Calculated properties

thermal atomic layer deposition of Ru on Ru(0001) using Ru(CO)5, HI and H2, pulsed in that order, doses: 10 Pa for 2 s then 100 Pa for 10 s then 100 Pa for 10 s, with 5 s purges / a mean-field microkinetic model on optB88-vdW//rev-vdW-DF2 (worse than guessing on published processes) (remark: this model missed its lab check; the model has no sink for the precursor's carbon, so any that stays limits growth; unlimited, CVD-like growth from an endless supply of gas, with solid C favoured) / net Ru growth per cycle (200 °C) 4700 atoms/nm²
RuSi thermal ALD (Ru(CO)5/purge/SiH2Cl2/purge) on RuSi(110) (CsCl-type, Ru/Si-terminated), doses: 10 Pa for 2 s then 100 Pa for 10 s, with 5 s purges / a mean-field microkinetic model on rev-vdW-DF2 (worse than guessing on published processes) (remark: this model missed its lab check; growth from the precursor alone may be false; the model has no sink for the precursor's carbon, so any that stays limits growth; some by-products' volatility is assumed; by-products leave only because the model's crowding weakens their binding; unlimited, CVD-like growth from an endless supply of gas, off the film's composition, with solid SiO2 favoured) / net Ru growth per cycle (100 °C) 1.3 atoms/nm² / net Si growth per cycle (100 °C) 1.9 atoms/nm²